First-principles data

Formula; Space group; Method; Average volume per atom [Å³/atom]
Nb6MnAs2; P-62m, #189; r2SCAN; 16.6
Nb10Ge6P; P-31m, #162; r2SCAN; 16.5